First-principles data

r²SCAN+rVV10 gives wurtzite AlN with 8.33% Mg and 8.33% Ti on the cation sublattice ((0001) layer biaxially strained by -1%, one Al40Mg4Ti4N48 quasirandom cell, no configurational averaging) a mean Born effective charge of N (perpendicular to c) of -2.58 e and a mean Born effective charge of N (along c) of -2.77 e.

transition-state theory on r²SCAN+rVV10 predicts that Cl/Cu(111) (single adatom) (remark: this method missed its lab check on barriers; only a scale, as the barrier is under 3 kT) has a rate per path of hopping in the easiest direction (100 °C) of 1.6e+11 s⁻¹, a rate per path of hopping in the easiest direction (250 °C) of 3.4e+11 s⁻¹ and a rate per path of hopping in the easiest direction (400 °C) of 5.2e+11 s⁻¹.